First-principles data

Compound  Symmetry  System  Method  Remark  Conduction band minimum below the vacuum level [eV]
tetragonal N2ScY(001) surface  I41/amd, no. 141  9.3 Å thick film  PBEsol  -  3.18
hexagonal Mg3N2(10-10) surface  P63/mmc, no. 194  6.0 Å thick film  vdW-DF-cx  -  3.03
monoclinic CdCu2GeS3Se(010) surface  Cm, no. 8  11.7 Å thick film  LDA  -  4.83
Cs2CdGeTe4  I-42m  (100) surface, 18.0 Å film  WC  -  4.09
wolframite-type GaNbO4(001) surface  -  12.4 Å thick film  HSE06  -  3.61
orthorhombic S2SnSr(100) surface  Pmn21, no. 31  10.4 Å thick film  HSE06  -  3.05
LiCeCu2P2  P-3m1  (11-20) surface, 4.0 Å film  HSE06  doubtful  2.74
rhombohedral CaPS3  R-3, no. 148  ultrathin sheet, 1 monolayer  LDA  -  4.29
orthorhombic Al5AsP2Sb2(100) surface  Imm2, no. 44  8.2 Å thick film  MS2  -  4.14
fergusonite GdO4Ta(010) surface  C2/c, no. 15  11.0 Å thick film  PBEsol  -  4.48
BaSrCa2Sb2O  I4mm  (100) surface, 4.8 Å film  r²SCAN  -  1.47
monoclinic CdTe4Zn3(010) surface  Cm, no. 8  6.5 Å thick film  r²SCAN  -  3.52
AcHO2  P21  (100) surface, 8.5 Å film  rMGGAC  -  0.85
trigonal Cd3S2Te2Zn(11-20) surface  P3m1, no. 156  6.4 Å thick film  PBEsol  -  3.85
CdF6Hf  -  (001)-oriented film, approx. thickness 8 Å, Cl instead of the outermost F  HSE06  -  4.00
orthorhombic AlLaLu2O6(110) surface  Pmn21, no. 31  9.3 Å thick film  r²SCAN  -  1.45
monoclinic AlGaN4Sc2(010) surface  C2/m, no. 12  7.7 Å thick film  LDA  -  3.26
monoclinic Bi2ClS4Sc(010) surface  C2/m, no. 12  3.9 Å thick film  HSE06  -  3.99
trigonal LaLi2NaP2(11-20) surface  P-3m1, no. 164  8.6 Å thick film  MS0  -  2.26
tetragonal BrILi2(110) surface  I-42d, no. 122  8.6 Å thick film  PBEsol  -  2.16
CrO5P  -  silicon-on-phosphorus substitution in a sheet, substituted fraction x = 1/4  HSE06  doubtful  7.61
trigonal GeI2La2  P-3m1, no. 164  ultrathin sheet, 1 monolayer  HLE17  -  5.36
tetragonal AlCsTe2(101) surface  I4/mcm, no. 140  13.9 Å thick film  HSE06  -  1.99
Rb2NiS2  -  (010) film, about 11 Å thick (on the ordered crystal's own axes), with Se for the outermost S  r²SCAN  -  3.64